First-principles data

Task: estimate the PBEsol on HSE06 geometries result for Mg on In's site in bixbyite In2O3 in Ia-3 (charge +1, spin 1, on the In site with 6 O at a mean 2.19 Å, about C1 symmetry, nucleus: In with 5 O at 2.09 to 2.20 Å, 3.7 Å from the atom with the most spin) (remark: a lower, rearranged state exists; the isotropic part lacks core polarization).
Answer: A_iso(¹¹⁵In) -53.1 MHz and axial component of the ¹¹⁵In hyperfine tensor, (A∥ − a_iso)/2 0.72 MHz

Task: estimate the HSE06-D3(BJ)//r²SCAN+rVV10 result for the etch step (*Ge)(*Si)SiH2 + H(g) → (*Si)SiH3 + *Ge• (H• breaking the Si-Ge back bond, from the Si side; once the site has reacted with 1 H2) on Si0.5Ge0.5(100) (2×1) reconstruction with one H on each atom of the dimers (Si site with initial bonds d(Si–H) = 1.49 and 1.49 Å, d(Si–Si) = 2.35 Å, d(Si–Ge) = 2.39 Å, A_cell = 1.22 nm²) (remark: not checked against measurements; one random arrangement of the alloy).
Answer: energy of reaction, separated reactants to product -1.10 eV

Q: What does r²SCAN on HSE06 geometries give for a vacancy–titanium defect pair (V_{C}–Ti_{Si}) in 4H-silicon carbide (4H polytype, charge -1, spin 1/2, on the hexagonal site of C and the quasi-cubic site of Si, about Cs symmetry, nucleus: Si with 4 C at 1.85 to 1.89 Å, 3.12 Å from the atom with the most spin, mean of 2 alike)?
A: The spin density integrated over the atom's Voronoi cell is 0.007 electrons.

Task: estimate the r²SCAN result for an O atom (bonded to 3 In and 1 Zn; 3.01 Å from the defect) at an O vacancy (charge 0; the missing O was bonded to 3 In; nearest metals In at 1.5 Å, In at 1.9 Å, In at 2.6 Å, In at 3.0 Å and In at 3.5 Å) in amorphous In-Ga-Zn-O (In:Ga:Zn = 10:1:1) (remark: not checked against measurements; a learned potential made the glass; with the core hole its sign may differ).
Answer: O 1s binding energy shift in the initial-state approximation, relative to the O mean in the pristine film 0.33 eV and initial-state oxygen 1s core-electron binding energy minus that of the same atom without the defect 0.23 eV

Q: What does ωB97M-V//r²SCAN+rVV10 give for the reaction Ga(C2H5)3(g) → Ga(C2H5)2* + C2H5* (dissociative adsorption; Ga(C2H5)2 goes to the As atom and C2H5 to the Ga atom) at a threefold atom at the trench's edge and the dimer atom that it bears (bare Ga and bare As) on clean GaAs(001)-β2(2×4) (2.55 nm² cell) (remark: not checked against measurements)?
A: The ΔE_ads before reaction (negative if bound) is -1.16 eV and the product energy referenced to the separated reactants is -1.79 eV.

Task: estimate the LAK on r²SCAN geometries result for an O atom (bonded to 4 Zn at 1.87 to 1.98 Å) in amorphous In-Zn oxide (In:Zn = 1:5) (defect-free, quenched sample 1) (remark: such values missed their lab check; a learned potential made the glass; the sign means little, as η is near 1).
Answer: NQCC C_Q for ¹⁷O 1.32 MHz

Q: What does rev-vdW-DF2//r²SCAN+rVV10 give for the reaction Al* + 3 HCOOH(g) → Al vacancy holding 3 H + Al(HCOO)3(g) at a top Al atom (originally bonded to 3 O) on clean (0001)-oriented α-Al2O3 slab (periodic surface cell, 1.37 nm² in area) (remark: r2SCAN+rVV10 missed its lab check on which materials etch)?
A: The overall reaction energy per atom removed is -1.89 eV.

Task: estimate the r²SCAN+rVV10//rev-vdW-DF2 result for MoO2Br2* on the Mo/N-terminated β-Mo2N(001) surface (remark: the same calculation in rev-vdW-DF2 missed its lab check).
Answer: adsorption energy E_ads (negative = bound) -6.13 eV and formation energy relative to Mo(s), HBr(g), H2O(g) and H2(g) -6.59 eV

Q: What does r²SCAN give for a Ga atom (bonded to 4 O at 1.82 to 1.95 Å) in amorphous In-Ga-Zn-O (In:Ga:Zn = 1:2:1) (defect-free quenched configuration #3) (remark: such values missed their lab check; a learned potential made the glass)?
A: The ⁷¹Ga C_Q is 21.4 MHz and the η_Q is 0.75.

Task: estimate the HSE result for Mg on Al's site in GaAl7N8 in Cm (an ordered alloy, on the 2a site with 4 N neighbours at a mean 1.90 Å) (remark: not checked against measurements).
Answer: free-to-bound emission linewidth at 300 K (electron capture in charge state 0) 0.56 eV

Task: estimate the r²SCAN on r²SCAN+rVV10 geometries result for a surface N atom (bonded to 3 H and Al; donating an H bond to F, donating 3 H bonds to N; level with the adsorbate-free surface's top heavy atom) beside reacted XeF2 (split into Xe (with no bond to the surface), F (with no bond to the surface) and F (on Al)) on AlN(0001) with 75% NH2 and 25% NH3 on the top-layer Al sites (coverage 1.00 × 10¹⁴ cm⁻²) (remark: the slab has an unscreened polarization field; other products may be lower).
Answer: ground-state q_Bader(N) -1.58 e and Q_Bader of N (final state, incl. core-hole charge) -1.45 e

Task: estimate the r²SCAN+rVV10//rev-vdW-DF2 result for CH2CHCH(CH2)O* dissociation to CH2CHCHCH2* + O* at the (110) surface of molybdenum (remark: the same calculation in rev-vdW-DF2 missed its lab check).
Answer: intrinsic activation energy of the surface step, from the adsorbed reactant 0.11 eV

Q: What does transition-state theory on HSE06-D3(BJ)//r²SCAN+rVV10 give for the reaction Ge2H6 → GeH2(GeH3)* + H* (opening one of the surface's Si-O bonds) on a-SiO2 in the dried state (surface concentration of free OH: 1.4/nm²) with Si sites that are strained and exposed (cell footprint 1.45 nm², gas pressure set to 10 Pa) (remark: r2SCAN+rVV10 missed its lab check on sticking probabilities; one patch of a glass that a learned potential made; the product can fall back, so it assumes a further step that takes 1 s; the slab has a lower form)?
A: The log₁₀ of the net reaction rate per surface site (s⁻¹) at 150 °C, side reactions ignored is -1.7, the log₁₀ of the net reaction rate per surface site (s⁻¹) at 250 °C, side reactions ignored is -2.3, the log₁₀ of the net reaction rate per surface site (s⁻¹) at 350 °C, side reactions ignored is -3.9 and the log₁₀ of the net reaction rate per surface site (s⁻¹) at 450 °C, side reactions ignored is -5.1.

Task: estimate the PBE0-D3(BJ)//ωB97X-D3(BJ) result for the gas-phase reaction Mo(CO)5 + HOSiH2OSiH2OH → MoH(OSiH2OSiH2OH)(CO)5 (second reactant: a molecular model of a pair of neighbouring silanols; surface modeled: silica) (remark: not checked against measurements; a proton relay through the neighboring OH wasn't searched, and can be far lower).
Answer: H(TS) − H(separated reactants) at 298 K on the singlet (S = 0) surface 74.0 kJ mol⁻¹

Q: What does LAK on r²SCAN geometries give for an In atom (bonded to 5 O at 2.09 to 2.22 Å) in amorphous In-Ga-Zn-O (In:Ga:Zn = 3:1:1) (defect-free quenched configuration #1) (remark: such values missed their lab check, which had only other elements; a learned potential made the glass)?
A: The ¹¹⁵In NQCC (C_Q) is 125 MHz.

Q: What does RPBE give for S on an Al site at the Σ9 (221)[1-10] symmetric tilt grain boundary of CsCl-structured RuAl (one solute per 0.80 nm² of boundary area) (remark: not checked against measurements)?
A: The ΔE_seg for the lowest-energy segregation site, bulk RuAl substitutional reference (negative = attractive) is -0.82 eV.

Q: What does ωB97M-V//PBE0-D3(BJ) give for the gas-phase reaction BiH2(OEt) → BiH2 + OEt (remark: not checked against measurements)?
A: The bond dissociation enthalpy (BDE) at 298 K is 223.6 kJ mol⁻¹, the reaction free energy at 298 K and 1 bar is 171 kJ mol⁻¹, the reaction free energy at 500 K and 1 bar is 135 kJ mol⁻¹ and the reaction free energy at 700 K and 1 bar is 100 kJ mol⁻¹.

Task: estimate the RPBE on rescaled rev-vdW-DF2 geometries result for substitutional N at a site 2.1 Å below the Ru(0001) surface (N does not stay on-site when relaxed) (remark: the same calculation in rev-vdW-DF2 missed its lab check on pure metals).
Answer: E_form(N_Ru) with respect to NH3(g) − 3/2 H2(g) and solid Ru 3.84 eV and solute segregation energy (zero at the corresponding site 4.2 Å deep, negative where this site is more stable) -0.50 eV

Q: What does RPBE//r²SCAN+rVV10 give for the etch step *OH + *OH → *O + H2O(g) (H2O forming from OH and a neighbouring OH; once the site has reacted with 2 HBr) on pristine tetragonal SrTiO3(001) with SrO termination (periodic surface cell, 1.21 nm² in area) (remark: not checked against measurements; the initial surface may have a lower form; the product is barely a minimum)?
A: The surface reaction energy before product desorption is 0.31 eV.

Q: What does r²SCAN ΔSCF on r²SCAN+rVV10 geometries give for a C atom (bonded to 3 H and O) of intact adsorbed MeOH on clean C54-TiSi2(001) (coverage 0.64 × 10¹⁴ cm⁻²) (remark: its lab check passed, but had no case like this; the thin slab distorts; the surface is metastable, as it has a lower form)?
A: The C 1s core-level binding energy (CLBE, Fermi-level reference, aligned to one measured peak) is 287.43 eV.

Q: What does GGA-PBEsol give for the band of the scissor of SiH2 bonded to Cl and Ge (one mode per cell) at the reacting site after the step SiH2Cl2(g) → SiH2Cl* + Cl* (at neighbouring atoms of two dimers in one row (bare Ge and bare Ge)) on H/Si(001)-(2×1) (fully covered apart from the reacting sites) (computational cell 2.4 nm² in area) (remark: the product may have lower forms)?
A: The ω_harm is 867 cm^-1.

Task: estimate the ωB97M-V/C-PCM//B3LYP-D4 result for the aqueous cleavage of the Sn-O bond of Sn(OH)3-OSn(OH)2CH3 (a cluster model of a tin-oxo resist) by water (3 extra explicit H2O, pure water, hydrolysis reaction) (remark: this method missed its lab check; the metal has fewer neighbors than in many solids, so may react far more easily than its film; the metal may hold too few waters; ωB97M-V's barriers on metals are below measured ones; forms with a further bridge, which can be much lower, were left out).
Answer: ΔG‡ at 25 °C (maximum rise in G from the reactants or any prior minimum) 40.0 kJ mol⁻¹ and lg(k/s⁻¹) per bond from Eyring theory in pure H2O at 25 °C 5.8

Q: What does transition-state theory on rev-vdW-DF2//r²SCAN+rVV10 give for the reaction Hf(NMe2)4 → C8H23HfN4* + H* (by C-H scission; Hf(NMe2)4 = tetrakis(dimethylamido)hafnium) at a full inhibitor layer of 1,2,4-triazole (bound by triazole → C2H2N3* + ½ H2; 5.4 per nm²), less one molecule per cell, on clean Cu(111) surface (cell footprint 1.48 nm², gas pressure set to 10 Pa) (remark: not checked against measurements; assumes that the H is carried off; the inhibitors move aside, over an unknown barrier; with estimated vibrations)?
A: The log₁₀ of the net reaction rate per surface site (s⁻¹) at 150 °C, side reactions ignored is 2.2, the log₁₀ of the net reaction rate per surface site (s⁻¹) at 250 °C, side reactions ignored is 0.7 and the log₁₀ of the net reaction rate per surface site (s⁻¹) at 350 °C, side reactions ignored is -0.2.

Q: What does r²SCAN with semicore states give for an O atom (bonded to 3 Ga at 1.90 to 2.05 Å) in non-crystalline Ga2O3 (defect-free quenched configuration #3) (remark: such values missed their lab check; a learned potential made the glass)?
A: The NQCC C_Q for ¹⁷O is 3.48 MHz.